First-principles data

Within DFT-PBE, NaCl-type SSr is found to have a conduction-band effective mass of 0.41 m₀.
Within GLLB-SC, c-BN (-2% isotropic strain within the (111) plane) is found to have a conduction-band effective mass of 0.39 m₀.
Within DFT-PBEsol, fluorite CdF2 (under 5 GPa pressure) is found to have a conduction-band effective mass of 0.37 m₀. As measured, CdF2 (Fm-3m) at ambient pressure has an electron mass of 0.4 m_e.
Within optB88-vdW, Al2N3Sc (I-4m2) is found to have a conduction-band effective mass of 0.48 m₀.
Within DFT (r2SCAN), ordered Mg0.5Cd0.5Te (P-4m2) is found to have a conduction-band effective mass of 0.15 m₀.
AlSb (F-43m) (+1.8% shear strain between [001] and [110]) was studied in DFT-PBEsol (remark: doubtful), where its conduction-band effective mass equals 0.31 m₀. As measured, unstrained AlSb (F-43m) has an electron mass of 0.3 m_e (optical).
zinc-blende BeS (under 6 GPa pressure) was studied in PBE+D4, where its conduction-band effective mass equals 0.35 m₀.
B1 BaS (+1% isotropic strain within the (001) plane) was studied in PBE+D3(BJ)+SOC (remark: doubtful), where its conduction-band effective mass equals 0.44 m₀.
Within DFT-PBE, AlBNP (P3m1) (+1% uniaxial deformation along [11-20], cell otherwise fixed) is found to have a conduction-band effective mass of 0.27 m₀.
ordered AlP0.5As0.5 (R3m) was studied in DFT-PBEsol, where its conduction-band effective mass equals 0.31 m₀.
MoSe4Sr (I41/a) was studied in DFT-PBE, where its conduction-band effective mass equals 0.75 m₀.
Within DFT-PBEsol, CdZnSSe (R3m) is found to have a conduction-band effective mass of 0.10 m₀.
Within DFT-PBEsol, N2Sr2Zn (I4/mmm) is found to have a conduction-band effective mass of 0.33 m₀.
Within PBEsol+D3, hexagonal La2O2S is found to have a conduction-band effective mass of 0.91 m₀.
zinc-blende BP (-3% isotropic strain within the (111) plane) was studied in DFT-PBEsol, where its conduction-band effective mass equals 0.34 m₀. In the lab, unstrained BP (zincblende, F-43m) shows an electron mass of 0.67 m_e (300 K).
Within DFT (r2SCAN), K2Te (Fm-3m) is found to have a conduction-band effective mass of 0.32 m₀.
HfSiC2 (R3m) (-1.2% biaxial strain in the (0001) plane) was studied in SCAN (remark: doubtful), where its conduction-band effective mass equals 0.60 m₀.
AlAs2Ga2P (I-4m2) was studied in WC, where its conduction-band effective mass equals 0.08 m₀.
tetragonal GeS2 (I-42d) was studied in DFT-PBE (remark: doubtful), where its conduction-band effective mass equals 0.48 m₀.
zincite (OZn) (under 4 GPa pressure) was studied in GLLB-SC, where its conduction-band effective mass equals 0.24 m₀. Measurements on OZn (P63mc) at ambient pressure find an electron mass of 0.28 m_e (density-of-states).
Within DFT-PBE, hexagonal Li3P (P63/mmc) is found to have a conduction-band effective mass of 0.30 m₀.
Within DFT-PBEsol, K4Mg4PSb3 (I4mm) is found to have a conduction-band effective mass of 0.17 m₀.
zinc-blende AlAs (F-43m) (-0.8% biaxial strain in the (110) plane) was studied in DFT (r2SCAN) (remark: doubtful: the result may have an error that comes from the set-up or the analysis), where its conduction-band effective mass equals 0.32 m₀. As measured, unstrained AlAs (zinc blende, F-43m) has an electron mass of 0.71 m_e (density-of-states).
Within DFT-PBEsol, BeZnSe2 (R3m) (+1% biaxial strain in the (0001) plane) is found to have a conduction-band effective mass of 0.15 m₀.